Br substituting for Te (site 2 of 4) in Cd5Hg3Se2Te6 (Pmm2) (1 in 12) was studied in DFT-HSE06, where its calculated largest energy gap near the Fermi level equals 0.680 eV and its calculated ε(lowest unoccupied) − ε(highest occupied) equals 0.000 eV. Within WC, a nickel-on-rhodium substitution (Ni_Rh) in Ba3CaRh2O9 (P-3m1, trigonal) (1 in 4) (remark: doubtful: it includes the strain energy of another functional's geometry) is found to have a substitution energy E_sub of 0.8 eV. Within DFT-HSE06, Mg3Y3Au2Al (P31m) is found to have a D(E) averaged from about 0.4 eV below to about 0.4 eV above E_F of 0.470 states/eV per atom. Within HSE12, KBiSSe (R3m) is found to have a calculated largest energy gap near the Fermi level of 2.131 eV and a calculated ε(lowest unoccupied) − ε(highest occupied) of 2.131 eV. CrAg8 (I4/mmm, tetragonal) was studied in PET-OMat-S (machine-learned potential), where its VRH shear modulus G equals 23.66 GPa, its E_VRH equals 64.86 GPa, its C11 equals 126.8 GPa, its C12 equals 49.26 GPa, its C13 equals 74.58 GPa and its C33 equals 102.8 GPa. The (111) face of Fe (Fm-3m, cubic) (5.9 Å film) was studied in DFT (LDA) (remark: doubtful), where its maximum local spin moment equals 0.001 μ_B. Within HISS+SOC, the (110) face of double perovskite Ba2CdTeO6 (8.8 Å film) (remark: doubtful: it includes the strain energy of another functional's geometry) is found to have an E_surf of 1.1 J/m2. A two-dimensional crystal of Bi2Sb2Se3Te3 was studied in DFT-PBEsol, where its ionization potential equals 5.3 eV. The (010) face of Ru3CuAl6 (Amm2, orthorhombic) (6.5 Å film) was studied in DFT-HSE06, where its work function Φ equals 4.7 eV. Within DFT-r2SCAN, Y6Mn2Al2PS13 (P1, triclinic) (remark: not the ground state) is found to have a unit-cell parameter a of 6.156 Å, a b-axis lattice constant of 9.647 Å and a unit-cell parameter c of 9.671 Å. A tin-on-antimony substitution (Sn_Sb) in Sc4C2SbP (P-6m2, hexagonal) (1 in 4) was studied in DFT-r2SCAN (remark: doubtful), where its substitution energy E_sub equals 0.3 eV. Ta2Ge (Pnma, orthorhombic) was studied in DFT-r2SCAN, where its atomic volume equals 17 Å³ per atom. Within DFT-PBEsol, the (100) face of Tl6SePo2 (C2/m, monoclinic) (8.9 Å film) is found to have a D(E) averaged from about 0.2 eV below to about 0.2 eV above E_F of 0.106 states/eV per atom. The (100) surface of RbSnCl3 (P21/m) (10.9 Å film) was studied in DFT-PBEsol, where its E_surf equals 0.1 J/m2. An indium-on-germanium substitution (In_Ge) in SnGeSi6 (Amm2, orthorhombic) (1 in 4) was studied in r2SCAN+rVV10, where its calculated ε(lowest unoccupied) − ε(highest occupied) equals 0.000 eV. Ta4Pt (P-1) was studied in SOGGA, where its atomic volume equals 17 Å³ per atom. The (010) face of SrPt2InSb (P2_1/m, monoclinic) (6.8 Å film) was studied in TM, where its D(E) averaged from about 0.2 eV below to about 0.2 eV above E_F equals 0.655 states/eV per atom. Within DFT-HSE06, the (110) face of Rb4HfTe4 (I-42m, tetragonal) (5.2 Å film) is found to have a mean NN distance of 3.125 Å, a height difference between the highest and lowest nuclei in the film of 4.446 Å and a smallest interatomic separation of 2.711 Å. A two-dimensional crystal of SnZnSeTe (P6_3mc, hexagonal) (2 layers) was studied in DFT-r2SCAN (remark: doubtful), where its ionization potential equals 6.2 eV. Within DFT (LDA), a neutral In interstitial in Mg6In8Ga (R-3) (30-atom cell, from the pure elements) (remark: doubtful: it includes the strain energy of another functional's geometry) is found to have an E_form of 0.1 eV. Within PBEsol+DMFT, LaRuSbO6 (P312) is found to have a maximum long-time d-shell magnetic moment in the paramagnetic phase of 1.751 μ_B and a maximum short-time (τ = 0) d-shell moment of 2.088 μ_B. Within DFT (LDA), the (100) face of Mg2Rh3In (Cmmm, orthorhombic) (11.0 Å film) (remark: doubtful: it includes the strain energy of another functional's geometry) is found to have an E_surf of 1.9 J/m2. Within DFT-HSE06, the (11-20) face of MgCdSSe (P3m1, trigonal) (10.4 Å film) is found to have a calculated bandgap energy of 3.2 eV. Within BLYP, the (100) surface of RbHS (Cmcm) (4.9 Å film) is found to have a conduction band minimum below the vacuum level of 1.4 eV. Bi4S3O3 (Cc, monoclinic) was studied in DFT-PBEsol, where its ρ_calc equals 6.973 g/cc, its mean NN distance equals 2.305 Å, its unit-cell parameter a equals 9.315 Å, its b-axis lattice constant equals 16.68 Å, its unit-cell parameter c equals 6.012 Å and its β (conventional cell) equals 92.19 °. Within DFT-r2SCAN, the (110) face of Ca5Au4Ge (P4/mmm, tetragonal) (10.0 Å film) is found to have a D(E) averaged from about 0.2 eV below to about 0.2 eV above E_F of 0.569 states/eV per atom. CsMgTlTe2 (C2/m) was studied in DFT-PBEsol, where its unit-cell parameter a equals 18.93 Å, its b-axis lattice constant equals 4.679 Å, its unit-cell parameter c equals 10.12 Å, its ρ_calc equals 5.250 g/cc, its mean NN distance equals 3.065 Å and its β (conventional cell) equals 119.4 °. Within PET-OMAD-S (machine-learned potential), Sc8As2SeS5 (Immm, orthorhombic) is found to have a bulk modulus K of 97 GPa. A mercury-on-aluminum substitution (Hg_Al) (next to 12 Al) in AgCu2Al4 (R-3m, rhombohedral) (1 in 16) was studied in DFT-r2SCAN, where its D(E) averaged from about 0.4 eV below to about 0.4 eV above E_F equals 0.260 states/eV per atom. Within DFT-PBEsol, the (001) surface of Au8Sn (I4/mmm) (4.1 Å film) is found to have an E_surf of 1.1 J/m2. Within AM05, Ta3V3Pt2 (R32, rhombohedral) (remark: doubtful: it includes the strain energy of another functional's geometry) is found to have a formation energy from the elements of -0.4 eV atom⁻¹. A neutral silicon vacancy (V_Si) (site 7 of 8) in TiPt4Pd3Si8 (Pm, monoclinic) (32-atom cell) was studied in DFT-r2SCAN, where its average nearest-neighbor outward relaxation at the defect site equals -0.005 Å and its maximum change in position of a host atom equals 0.102 Å.